According to r²SCAN molecular dynamics, the recoil ejection of Cl from the surface of Cl-modified (100) Si (2×1 reconstruction, starting termination of one H per dimer atom, 3.4 Cl-for-H substitutions per nm²) (kick along the outward normal to the Cl atom, which has 1 Cl-Si bond to the surface and is outermost, 1.18 nm² cell at 0 K, one trajectory after a recoil of 5.028 eV) has an outward normal displacement of Cl at t = 10.18 fs of 0.51 angstrom, an outward normal displacement of Cl at t = 22.56 fs of 1.04 angstrom, an outward normal displacement of Cl at t = 37.96 fs of 1.56 angstrom, an outward normal displacement of Cl at t = 55.56 fs of 2.02 angstrom and an outward normal displacement of Cl at t = 79.76 fs of 2.51 angstrom.
At the r²SCAN molecular dynamics level, the recoil ejection of Cl from the surface of dimerized Si<sub>0.5</sub>Ge<sub>0.5</sub>(100) (2×1) precovered with one H per dimer atom and loaded with an additional 0.8 HCl per nm² (kick along the outward normal to the Cl atom, which has 1 Cl-Si bond to the surface and is outermost, 1.22 nm² cell at 0 K, one trajectory after a recoil of 4.99 eV) shows an outward normal displacement of Cl at t = 10.19 fs of 0.51 angstrom, an outward normal displacement of Cl at t = 22.48 fs of 1.04 angstrom, an outward normal displacement of Cl at t = 35.68 fs of 1.51 angstrom, an outward normal displacement of Cl at t = 53.28 fs of 2.01 angstrom and an outward normal displacement of Cl at t = 77.48 fs of 2.54 angstrom.
According to r²SCAN molecular dynamics, the recoil ejection of Cl from the surface of β-Si3N4(0001) with 6.0 Cl and 6.0 NH per nm² (kick along the outward normal to the Cl atom, which has 1 Cl-Si bond to the surface and is outermost, 1.50 nm² cell at 0 K, one trajectory after a recoil of 5.867 eV) (remark: the fragment may still share charge with the slab where its flight was stopped) has an outward normal displacement of Cl at t = 10.3 fs of 0.56 angstrom, an outward normal displacement of Cl at t = 20.8 fs of 1.06 angstrom, an outward normal displacement of Cl at t = 32.8 fs of 1.54 angstrom, an outward normal displacement of Cl at t = 46.3 fs of 2.00 angstrom and an outward normal displacement of Cl at t = 64.3 fs of 2.53 angstrom.